First-principles data

## monoclinic Ag$_{2}$BiO$_{3}$ (Pc, #7), point defect Hg$_{Ag}$ (site 1 of 4), substituted fraction x = 1/8
PBEsol results
ΔE$_{sub}$: -0.21 eV

## triclinic ordered In$_{0.75}$Ga$_{0.25}$P (P1, #1)
PBE results
unit cell dimension a: 4.122 Å
unit-cell edge length b: 7.150 Å
cell length c: 7.932 Å
volumetric mass density: 4.469 g cm⁻³
nearest-neighbor distance averaged over all atoms: 2.485 Å
average distance from Ga to its 4 nearest neighbors: 2.442 Å